Calculated properties

I-terminated Ge(100)-(2×1) (one I per dimer atom), etch step (*Ge)2(*GeI)GeI + H2O(g) → (*Ge)2(*GeI)Ge(OH) + HI(g) (H2O replacing I), simulation box with 1.28 nm² in-plane area by rev-vdW-DF2//r2SCAN+rVV10 (remark: r2SCAN+rVV10 missed its lab check on barriers) → ΔE‡ relative to the adsorbed reactants 1.01 eV, energy of the transition state with respect to the infinitely separated reactants 0.75 eV, reverse barrier height measured from the adsorbed product state 0.33 eV, largest forward energy span between any two states of the reaction profile, including desorption 1.03 eV
otherwise bare InN(10-10), reaction Ga(CH3)2* → GaCH3* + CH3* (decomposition of an adsorbed fragment; the group's CH3 moves to a surface In atom that is three or more bonds from its site, and its Ga atom bonds to a surface N atom that is two bonds from its site) at two bonded surface atoms (In-H and N-Ga(CH3)2), slab model with a 1.61 nm² lateral cell by transition-state theory on rev-vdW-DF2//r2SCAN+rVV10 (remark: r2SCAN+rVV10 missed its lab check on barriers) → log10[k(400 °C)/s⁻¹] 9.0, log10[k(550 °C)/s⁻¹] 9.6, log10[k(700 °C)/s⁻¹] 10.0
complexation equilibrium [Ba(H2O)9]²⁺ + C5H7O2⁻ ⇌ [Ba(C5H7O2)(H2O)7]⁺ + 2 H2O in water, ligand, in any protonation state: acetylacetonate by ωB97M-V/SMD//B3LYP-D4 with 12 explicit outer waters (remark: this method missed its lab check; the method's mean absolute error on like measurements is 2.5 log units) → base-10 logarithm of the binding constant K at 25 °C 4.7, standard Gibbs energy of reaction (Δ_rG°) at 25 °C -26.6 kJ mol⁻¹
reaction Ru(CH2CHCHCH2)(PhEt)* → Ru(CH2CHCCH2)(PhEt)* + H* on Ru(10-15) precovered with 5.9 CO per nm², 1.69 nm² cell, PhEt: ethylbenzene by RPBE//rev-vdW-DF2 (remark: any barrier to entering the layer is left out) → transition-state energy referenced to the vapour-phase reactant 0.85 eV
monoclinic HfO2, C–Zr defect pair (C_O–Zr_Hf), charge +3, spin 1/2, on the O site with 3 Hf at a mean 2.08 Å, about C1 symmetry, nucleus: Zr with 6 O at 2.01 to 2.22 Å and 1 C at 2.63 Å, part of the defect, 2.63 Å from the atom with the most spin by r2SCAN on HSE06 geometries → e²qQ/h (⁹¹Zr) 48.8 MHz, Voronoi spin population of the atom 0.006 electrons
amorphous organosilica (SiCOH) with a quarter of its siloxane linkages replaced by Si-CH2-Si (represented by Si32C16O48H32), reaction Si-C + H2S → Si-SH + H-C of one molecule with one Si-C bond, single typical site: bond length 1.86 Å, Si under attack with 2 O and 2 C neighbors, departing C with 2 H and 2 Si neighbors and angles to the bond of 107°, 110° and 115° by PBE0-D3(BJ) on r2SCAN+rVV10 geometries (remark: not checked against measurements; the glass is a bond-switching model) → insertion energy of the intact molecule from the gas phase to a site beside the bond in the empty glass -0.51 eV
α-Al2O3, F–Mg defect pair (F_O–Mg_Al), charge -1, spin 1/2, about C1 symmetry, nucleus: Mg with 1 F at 1.94 Å and 5 O at 1.95 to 2.16 Å, part of the defect, 3.49 Å from the atom with the most spin by PBEsol on HSE06 geometries (remark: this charge is never the stable one) → ²⁵Mg NQCC 7.43 MHz, Voronoi spin population of the atom 0.047 electrons
the gas-phase addition WOF4 + BCl3 → W(BCl2O)ClF4 by ωB97M-V//ωB97X-D3(BJ) → Eckart tunneling correction factor for the highest transition state at 100 °C 1, Eckart tunneling correction factor for the highest transition state at 200 °C 1, Eckart tunneling correction factor for the highest transition state at 300 °C 1, Eckart tunneling correction factor for the highest transition state at 400 °C 1
the reaction SiHCl3* → SiHCl2* + Cl* on Si-terminated tetragonal MoSi2(112) precovered with 1.8 C6H6 per nm², 1.65 nm² cell by r2SCAN+rVV10//rev-vdW-DF2 (remark: not checked against measurements; an adsorbed state may be short-lived) → reaction energy with each species adsorbed separately -1.00 eV
gas-phase adduct of VCl4 with SiH3N(CH3)2 preceding ligand exchange to V(N(CH3)2)Cl3 and SiH3Cl, spin multiplicity 2 by ωB97M-V//ωB97X-D3(BJ) (remark: not checked against measurements) → ΔH(298 K) relative to separated reactants -49.4 kJ mol⁻¹
the reaction Co(tmeda)Cl2(g) + 1/2 Si2H6(g) → Co(s) + CH3N(CH3)CHCHN(CH3)CH3(g) + SiCl2(g) + 5/2 H2(g), tmeda: tetramethylethylenediamine by ωB97M(2) with measured sublimation enthalpies (remark: the same calculation in ωB97M-V missed its lab check) → reaction enthalpy at 298 K 2.48 eV
Si–Si bond-breaking reaction of F⁻ with SiF3-Si(SiH3)(GeH3)2, a cluster model for SiGe, in water, with 3 extra explicit water molecules and 1 M etchant, via an associative route by ωB97M-V/SMD//B3LYP-D4 (remark: this method missed its lab check; in ωB97M-V/SMD it lies below a neighboring minimum, so is no barrier from that side) → fourth transition-state free energy with respect to infinitely separated reactants (hydrogen transfer, 25 °C) 0.9 kJ mol⁻¹
antiparallel-stacked bilayer CdBr2 (AbC CbA), site order: bottom to top, uppercase = anion by rev-vdW-DF2 (remark: not checked against measurements; sensitive to the choice of valence shells) → energy referenced to the AbC AcB stacking order 61.48 meV per unit cell, d_int (distance between the layers' facing atomic planes) 3.822 Å
excess Y atom in non-crystalline Ni50Ta50, relaxed from the largest voids, site-averaged by RPBE on r2SCAN geometries (remark: not checked against measurements; a learned potential made the glass; other atoms move most in some hops) → solution energy at the saddle point of the lowest-barrier hop, relative to bulk Y 3.28 eV
clean (110) facet of RuO2, ordered monolayer of the carboxylic acid C5H10O2 (R-COOH → RCOO* + H*, R = butyl, H* on a surface anion), molecules packed at 3.4 per nm², 2 to a cell by rev-vdW-DF2 (remark: not checked against measurements; r2SCAN+rVV10's magnetism here may be an artefact) → work function of the unfunctionalized surface 5.68 eV
3C polytype of SiC (F-43m) in which selenium substitutes for 1.56% of the carbon atoms (7.6×10²⁰ dopants per cm³), neutral dopants in a periodic supercell, undoped r2SCAN lattice parameters, without SOC by TASK on r2SCAN geometries (remark: the same calculation in HSE06 missed its lab check) → computed band gap change of the undoped host at the same electron concentration in a jellium background -0.045 eV, optical mass of the pristine host at the same free-electron density with compensating jellium 0.346 m0, unscreened plasma frequency of the undoped host with the same number of electrons in a jellium background 2.45 eV
a-Si3N4 surface (4.3 NH2 nm⁻², 4.3 NH nm⁻²), band of the symmetric Si-C stretch of CH3 bonded to Si (one mode per cell) at the reacting site after the step N-H* + SiMe3(NMe2) → N-SiMe3* + HNMe2, computational cell 1.2 nm² in area by r2SCAN+rVV10 (remark: one small patch, and a learned potential made the glass; the product may have lower forms) → average length of the stretching bonds 1.873 Å, interatomic force constant along the bond axis, from the Cartesian Hessian 14.3 eV/Å²
cubic Y2O3, Fe on the Y site, charge -2, spin 3/2, on the Y site with 6 O at a mean 2.28 Å, about C1 symmetry, nucleus: O with 4 Y at 2.23 to 2.30 Å, 3.77 Å from the atom with the most spin by r2SCAN on HSE06 geometries → ¹⁷O quadrupole coupling constant -0.69 MHz, Voronoi spin population of the atom -0.022 electrons
an intermediate of the gas-phase ligand exchange NbH3Cp2 + AlCl3 → NbH3CpCl + AlCpCl2, singlet, with both the old and the new bonds by PW6B95-D3(BJ)//ωB97X-D3(BJ) (remark: not checked against measurements) → ΔH(298 K) relative to separated reactants 20.5 kJ mol⁻¹
SiI adsorbed on the Si-terminated TaSi2(10-12) surface precovered with 15.7 Si atoms/nm², slab area 1.53 × 10⁻¹⁴ cm² per cell by optB88-vdW//rev-vdW-DF2 (remark: the same calculation in rev-vdW-DF2 missed its lab check on clean surfaces; the surface itself rearranges; the layer rearranges into a lower form than its reference; the layer is metastable) → ΔE_f (vs. SiH4(g), HI(g), H2(g)) -1.33 eV, adsorption energy relative to that on the clean surface (positive = destabilized) 0.23 eV
Ge(OH)-OGeOH (solvent: water), reactant state, dash marks the bond to be attacked by B3LYP-D4/C-PCM → distance between the central Ge and the leaving O 1.811 Å
clean Si0.5Ge0.5(100)-p(2×2) with buckled dimers, Ti atom (in Cl3Ti; bonded to 3 Cl, and to 2 Ge and 2 Si of the surface) of reacted TiCl4 (split into Cl3Ti (on Ge and Si) and Cl (on Si)), at a coverage of 0.82/nm² by r2SCAN ΔSCF on r2SCAN+rVV10 geometries (remark: its lab check passed, but had no case like this; one random arrangement of the alloy; its calibration, in a metal, may not carry over; other products may be lower; less sure, as electrons probably drifted into a level that the hole pulls down; less sure for a transition metal in a compound) → Ti 2p3/2 core ionization energy (relative to the vacuum level of the surface with no adsorbate, calibrated using one experimental peak) 460.64 eV
Al3Sc (Pm-3m), randomly placed Ga atoms on Al sites, 5.8 per 100 lattice sites, or 8% of the Al sites by PBEsol → Fermi-level DOS per atom 0.33 states/(eV atom)
an O vacancy near the interface of HfO2/SiO2 on Si(001), 2.3 Å into the amorphous SiO2 from interface 3, the second interface of SiO2 with HfO2, at a site bonded to 2 Si by HSE06 (remark: one site in one model) → total spin moment in charge state 0 0.00 μB, shortest Si···Si separation across the vacancy, charge state 0 2.42 Å
oxygen vacancy close to the interface between amorphous SiO2 and (010) β-Ga2O3, a-SiO2 side, 4.3 Å from interface 1, site with 2 Si nearest neighbors by HISS (remark: one site in one model; shallow levels aren't counted; a nearby site is lower; a lower state of another sort isn't counted) → stable charge state at E_F = VBM of β-Ga2O3 2 e, stable charge state at E_F = CBM of β-Ga2O3 0.00 e
gaseous AlCl2(NMe3), name: dichloro(trimethylamine)aluminium by binary-encounter-Bethe (BEB) theory on G0W0 levels//ωB97X-D3(BJ) (remark: not checked against measurements) → electron-impact ionisation rate coefficient for Maxwellian electrons at kT = 2 eV 9e-16 m³/s, electron-impact ionisation rate coefficient for Maxwellian electrons at kT = 3 eV 5.8e-15 m³/s, electron-impact ionisation rate coefficient for Maxwellian electrons at kT = 5 eV 3.3e-14 m³/s, electron-impact ionisation rate coefficient for Maxwellian electrons at kT = 10 eV 1.6e-13 m³/s
InP:Hf (F-43m, N_Hf = 6.1×10²⁰ cm⁻³, 3.12% of In sites), periodic doping, neutral charge state, lattice vectors held at pristine r2SCAN+rVV10 values, SOC off by LAK on r2SCAN geometries (remark: not checked against measurements; dopant states pin the Fermi level, so the carrier count is an estimate) → Hf character of the CBM 0.3 %, CBM spin splitting (minority − majority) 0.009 eV
NiSi2 (Fm-3m), O migration by the interstitial mechanism, under 1 bar of O2, as if the solution stayed dilute and no compound formed by r2SCAN + harmonic transition-state theory (remark: not checked against measurements; beyond the dilute limit, so only a formal value) → log₁₀ of the permeability Φ (atoms m⁻¹ s⁻¹) at 100 °C 18.7, log₁₀ of the permeability Φ (atoms m⁻¹ s⁻¹) at 400 °C 18.5, log₁₀ of the permeability Φ (atoms m⁻¹ s⁻¹) at 800 °C 18.5
PtAl2 (Fm-3m), isolated [110] nanowire with a diameter of 1.05 nm, made, longitudinal transport at 300 K, one 21-atom Al14Pt7 unit per period, from projections onto atom-centered spheres by r2SCAN (remark: partly reconstructed from the ideal cut) → fraction of the ballistic conductance carried by undercoordinated atoms 87.0 %
wurtzite AlN with Mg on 16.7% of the cation sites and Hf on 16.7% of the cation sites, (0001) film at +3% biaxial strain, one quasi-random Al32Mg8Hf8N48 cell, uniform polarization reversal through the layered hexagonal structure by HSE06 on r2SCAN+rVV10 geometries (remark: not checked against measurements) → transition-state energy for polarization switching, relative to the initial polar state 89.7 meV per formula unit
NbN (Fm-3m), under uniaxial compression along [100], all other stress components relaxed by r2SCAN (remark: in r2SCAN the structure is unstable, or nearly so, even before it's strained) → compressive Cauchy stress at a compressive strain of 0.8% 5.45 GPa, compressive Cauchy stress at a compressive strain of 2% 14.3 GPa, compressive Cauchy stress at a compressive strain of 4% 31.1 GPa, compressive Cauchy stress at a compressive strain of 6% 53.4 GPa, compressive Cauchy stress at a compressive strain of 8% 78.8 GPa, compressive Cauchy stress at a compressive strain of 10% 110.8 GPa
near-interfacial oxygen vacancy in the GeO2/Ge(001) system, 5.1 Å into the amorphous GeO2 from interface 2, total charge 0, reaction: Ge-Ge + HF → Ge-F + H-Ge by r2SCAN+rVV10 (remark: one path at one site in one model; may include a change elsewhere in the stack; not checked against measurements) → relative energy of the initial state (zero: separated neutral site and HF gas molecule) -0.68 eV, E_TS − E(site⁰) − E(HF, gas) 0.55 eV, final-state energy relative to the isolated neutral site and gas-phase HF -1.47 eV